[HSE06 on r2SCAN geometries] InGaZnO4 (amorphous, quench rate = 3 K/ps), Ga atom (bonded to 4 O; 3.81 Å from the defect) at an O vacancy (charge 0; the missing O was bonded to 2 In and 1 Ga; nearest metals Ga at 1.5 Å, In at 1.8 Å, In at 2.4 Å, Zn at 3.2 Å and Zn at 3.2 Å) (remark: such values missed their lab check; a learned potential made the glass): quadrupole coupling C_Q of ⁷¹Ga = 23.7 MHz